Cu at a Σ = 7 (0001) twist boundary in hcp Ru (most stable site, solute coverage of 1 atom per 1.33 nm²) was studied in r²SCAN, where its smallest Cu-Ru spacing around the Cu solute equals 2.47 Å, its net atomic charge of the Cu solute (Bader) equals 0.05 e and its Voronoi volume of the Cu solute equals 14.3 Å3.